DFT results

Within r²SCAN+rVV10, CdSnAsP (I2_12_12_1) is found to have a theoretical electronic band gap of 0.39 eV.